2H-AlN, Hg_Al, charge 0, spin 1/2, about C3v symmetry, nucleus: N with 3 Al at 1.89 Å and 1 Hg at 2.27 Å, with the most spin / r2SCAN on HSE06 geometries (remark: in a test radical the isotropic part was over 25% off the all-electron value) / isotropic part of the nitrogen-14 hyperfine tensor: 31.3 MHz / axial part b of the ¹⁴N hyperfine interaction (A∥ = a_iso + 2b): 24.9 MHz